Compound, Case, Functional, Remark, Segregation energy from its most stable site in bulk Mo (negative if bound) [eV]
interstitial oxygen in the asymmetric Σ75 52.2° grain boundary (3 -4 0)/(2 -11 10) of body-centred cubic molybdenum, "MLFF-screened site, rank 3 out of 142 counting from the most stable, areal solute concentration 0.67 atoms/nm²", RPBE, not checked against measurements, -2.63